DFT results

| formula | symmetry | method | bulk modulus [GPa] |
|---|---|---|---|
| GaAl6P3As4 | C2/m | PET-OMat-S (machine-learned potential) | 84 |